Computed values

When surface-bound SiHI₃ on silicon-terminated tetragonal MoSi₂(112) is calculated with RPBE//rev-vdW-DF2 (remark: the same calculation in rev-vdW-DF2 missed its lab check; a pose with a barely broken bond is lower; some starts fell apart, so it may be short-lived), the adsorption energy ΔE_ads (exothermic negative) is 0.30 eV and the energy of formation from HI(g), SiH₄(g) and H₂(g) is -1.50 eV.
When a Cᵢ center in zircon-type HfSiO₄ is calculated with r²SCAN with HSE06 band edges (remark: a lower state may be missing), the ZPL (h⁺ capture at q = +1) is 3.64 eV, the reorganization energy for hole capture by the q = +1 defect is 1.92 eV and the FWHM at 300 K of the luminescence from hole capture by a centre of charge +1 is 1.00 eV.
When the formation of [Ga(H₂PO₂)(H₂O)₅]²⁺ from [Ga(H₂O)₆]³⁺ and H₂PO₂⁻ in aqueous solution with release of H₂O (ligand, in any protonation state: hypophosphite) is calculated with r²SCAN-D4/SMD//B3LYP-D4 with 12 explicit outer waters (remark: the same calculation in ωB97M-V/SMD missed its lab check; the method's mean absolute error on like measurements is 1.9 log units), the log K for binding at 25 °C is 3.5.
We ran harmonic transition-state theory on rev-vdW-DF2 on the reaction cyclo[CCCHCHCHCH]* → CHCHCHCHCC* on Si-terminated tetragonal WSi2(112) (remark: this method missed its lab check on barriers; the surface itself rearranges) and found that its log₁₀ of the forward rate constant kf (s⁻¹) at 200 °C is -3.5, its log₁₀ of the forward rate constant kf (s⁻¹) at 300 °C is -0.7, its log₁₀ of the forward rate constant kf (s⁻¹) at 400 °C is 1.3 and its 300 °C reverse rate constant, log10(k/s⁻¹) is 4.8.
We ran rev-vdW-DF2 on F(ads) on H-precovered Ru(0001) (fcc-site H, θ_H = 1 ML) (coverage 0.99 per nm², reacted: HF (with H from the surface, unbound)) (remark: not checked against measurements; other products may be lower) and found that its reactive adsorption energy from the gas (negative if exothermic) is -3.59 eV.
When an isolated pair of neutral Al and Zn atoms (lowest electronic state found, relative to the separate atoms) is calculated with scalar-relativistic LDA (remark: not checked against measurements), the potential energy of interaction with the atoms 1.1 Å apart is 37.89 eV, the potential energy of interaction with the atoms 1.2 Å apart is 25.38 eV, the potential energy of interaction with the atoms 1.3 Å apart is 17.36 eV, the potential energy of interaction with the atoms 1.4 Å apart is 12.00 eV, the potential energy of interaction with the atoms 1.5 Å apart is 8.099 eV and the potential energy of interaction with the atoms 1.6 Å apart is 5.319 eV.
We ran DFT (r2SCAN) on the Oᵢ–Hᵢ center in beta-Si₃N₄ (net spin 1 μB at charge -2 and 0 μB at charge -3, in a metastable form at charge -2) (remark: one charge is never the lowest (negative U); the pair isn't bound at some charges; the carrier changes its orbital on the way; such barriers missed their lab check, and real ones can be far lower) and found that its electron capture barrier Eb (classical, CCD, initial charge state q = -2) is 0.24 eV, its Marcus barrier height for electron trapping at the defect with charge -2 is 0.48 eV and its non-radiative hole-capture barrier by Marcus theory, starting from charge state -3 is 0.12 eV.
We ran ωB97M-V//ωB97X-D3(BJ) on dissociative ionization of gaseous HfCl₃(OAc) to HfCl₃⁺ + OAc + 2e⁻ by electron impact (remark: not checked against measurements) and found that its 0 K thermochemical threshold energy is 13.54 eV.
When the ligand transfer F* + AlCl(CH3)2 → CH3* + AlFCl(CH3), which hands CH3 to a top Al atom (originally bonded to 3 O and 3 F) on fluorinated α-Al₂O₃ (0001) surface with an F coverage of 15.3 nm⁻² (1.37 nm² cell) is calculated with r²SCAN+rVV10 (remark: not checked against measurements; a surface atom is also pulled from its site; the product has a lower form), the net reaction energy including product desorption, relative to the separated reactants is 2.35 eV and the E_des(product) is 1.79 eV.
We ran HSE06-D3(BJ)//r²SCAN+rVV10 with a CCSD(T) cluster correction on the etch step (*O)3Si(CH3) + HCl(g) → (*O)3SiCl + CH4(g) (HCl replacing CH3) on α-cristobalite SiO2(101) with 4.9 single silanols per nm² (1.63 nm² cell) (remark: r2SCAN+rVV10 missed its lab check on barriers) and found that its energy barrier from the adsorbed reactants to the transition state is 2.26 eV, its ΔETS vs. isolated reactants is 1.87 eV and its ΔE‡_rev (adsorbed products → TS) is 2.87 eV.
We ran hybrid DFT (HSE06) on tin substituting for zinc together with added hydrogen near the amorphous Al₂O₃/amorphous InGaZn₄O₇ interface (0.3 Å into the amorphous InGaZn4O7 from interface 1) (remark: one site in one model; this method missed its lab check) and found that its isotropic Sn-119 hyperfine coupling constant of the atom with the largest spin density, charge state +2 is -16465.7 MHz.
When substitutional Sb at a site 4.4 Å below the Mo(110) surface is calculated with rev-vdW-DF2 (remark: this method missed its lab check on pure metals), the substitution energy E_sub with SbH₃ gas minus 3/2 H₂ as the Sb reservoir and solid Mo as the Mo reservoir is -0.66 eV.
We ran ωB97X-D3(BJ) on gaseous InCl2(NEtMe)⁻ (doublet, anion of: dichloro(ethylmethylamido)indium) and found that its distance between the central In atom and a coordinating Cl atom is 2.456 Å, its In-N internuclear distance is 2.116 Å, its bond angle ∠(Cl–In–Cl) is 105 deg, its smallest Cl–In–N bond angle is 103 deg and its widest Cl–In–N angle is 109 deg.
We ran a collision-limit estimate on ωB97M(2)//PBE0-D3(BJ) on the gas-phase reaction TiCpEt3 → TiCpEt2 + Et (remark: not checked against measurements) and found that its log10 of an upper bound on the high-pressure rate constant in s⁻¹ at 200 °C is -4.3, its log10 of an upper bound on the high-pressure rate constant in s⁻¹ at 300 °C is -0.1 and its log10 of an upper bound on the high-pressure rate constant in s⁻¹ at 400 °C is 2.8.
When Si–Si scission by HF₂⁻(aq) at SiF-Si in the Si(100) cluster model (dimer backbond, H-terminated Si9 cage) (3 further explicit waters, etchant at 1 mol/L, associative path) is calculated with LC-ωPBE-D3(BJ)/SMD//B3LYP-D4 (remark: this method missed its lab check), the ΔG of the reactant complex vs. separated reactants (25 °C) is 29.4 kJ mol⁻¹, the activation free energy from the separated reactants to the first transition state (Si–F bond formation) at 25 °C is 52.6 kJ mol⁻¹, the ΔG of the first intermediate (adduct) vs. separated reactants at 25 °C is 41.6 kJ mol⁻¹, the second-intermediate free energy referenced to the free reactants (bond broken, entering group bonded to the centre, 25 °C) is 89.5 kJ mol⁻¹, the relative free energy ΔG of the bond-cleaved intermediate Int3 bearing a new group on the centre at 25 °C (separated reactants taken as zero) is 78.7 kJ mol⁻¹ and the Gibbs free energy of the product complex relative to the separated reactants at 25 °C is -79.9 kJ mol⁻¹.
We ran RPBE//rev-vdW-DF2 on CH₃F* dissociation to CH₃* + F* on Si-terminated PtSi(011) (cell axes ordered b < a < c) (remark: not checked against measurements) and found that its ΔrE for separately adsorbed species is -3.19 eV.
We ran r²SCAN+rVV10 on a C atom (in CH3; bonded to 3 H, and to O of the surface) of reacted CH2 (turned into CH3 (with H from the slab, on O)) on amorphous HfO2 with 6.7 OH per nm² (coverage 0.84 per nm²) (remark: one small patch, and a learned potential made the glass; other products may be lower) and found that its r(C-H) is 1.09 Å, its C–O bond length to the surface is 1.43 Å and its z − z(top heavy atom of the adsorbate-free surface) is -0.6 Å.
When CH₃CH(CH₃)OH* dissociation to CH₃C(CH₃)OH* + H* on CO/Rh(111) with 9.9 CO species/nm² (1.01 nm² cell) is calculated with optB88-vdW//rev-vdW-DF2 (remark: the same calculation in rev-vdW-DF2 missed its lab check on clean surfaces' barriers; the barrier may be too low, as DFT didn't follow the whole path), the Ea from the adsorbed reactant is 0.87 eV.
When H₃PO₄-assisted water attack on the H-rich nitride or polysilazane model cluster SiH₃-NHSiH₃ in the aqueous phase with rupture of the Si–N bond (3 further explicit waters, etchant at 1 mol/L, associative path) is calculated with PBE0-D3(BJ)/SMD//B3LYP-D4 (remark: this method missed its lab check), the ΔG of the reactant complex vs. separated reactants (25 °C) is 28.2 kJ mol⁻¹, the activation free energy from the separated reactants to the first transition state (Si–O bond formation) at 25 °C is 51.7 kJ mol⁻¹, the ΔG of the adduct intermediate with respect to the separate reactants at 25 °C is 26.3 kJ mol⁻¹ and the Gibbs free energy of the product complex relative to the separated reactants at 25 °C is -21.0 kJ mol⁻¹.
When V_O in amorphous In-Ga-Zn-O (In:Ga:Zn = 3:2:1 at. ratio) (174-atom sample no. 6, Fermi level at the conduction band minimum, against ½O2) is calculated with DD-PBE0 (remark: a learned potential made the glass; not checked against measurements), the sum of the lowest formation energy and the long-range migration barrier, charge +2 is 4.14 eV.
We ran r²SCAN+rVV10 on CF₃COOH on the 2×1 reconstructed Si(100) surface terminated by one H per dimer atom (coverage 0.85 per nm², reacted: 1 of its O on 1 Si, 1 of its C on 1 Si, inserted into a surface bond, and in the surface 1 Si-Si bond opened) (remark: not checked against measurements; other products may be lower) and found that its reactive adsorption energy from the gas (negative if exothermic) is -1.09 eV.
We ran harmonic transition-state theory on RPBE//rev-vdW-DF2 on the dissociation of adsorbed SiClI into adsorbed SiCl and I on the Co/Si-terminated CoSi(100) surface and found that its log₁₀ of the forward rate constant kf (s⁻¹) at 200 °C is 10.1, its log₁₀ of the forward rate constant kf (s⁻¹) at 300 °C is 10.5, its log₁₀ of the forward rate constant kf (s⁻¹) at 400 °C is 10.8 and its log10 of the reverse rate constant in s⁻¹ at 300 °C, per site at unit coverages is 10.3.
When B-substituted wurtzite Al₀.₇₅Sc₀.₂₅N (8.33% cation-site substitution) ((0001) film at -1% biaxial strain, one quasi-random Al32Sc12B4N48 cell, single domain) is calculated with DFT (LDA) (remark: not checked against measurements), the piezoelectric stress coefficient e33 is 2.22 C/m2, the piezoelectric stress coefficient e31 is -0.62 C/m2, the piezoelectric stress coefficient e15 is -0.35 C/m2 and the effective piezoelectric stress coefficient e31,f of a clamped film is -1.76 C/m2.
We ran r²SCAN+rVV10 on Al on the Hf sublattice paired with a missing O atom at the 180° ferroelectric domain wall on (100) in polar orthorhombic (Pca2₁) Hf₀.₅Zr₀.₅O₂ (with the tetragonal pattern reversed and the polar layers in register, cations ordered in planes that alternate along c, charge +1, defect at (0, 0, 0) and (-0.25, -0.25, 0.25) of the non-polar parent's cell, 3-fold O site, one defect per 51 Å² of wall) (remark: not checked against measurements; uncorrected for its images' field, which can attract the wall) and found that its magnitude of the defect energy difference between the two domains is 0.017 eV.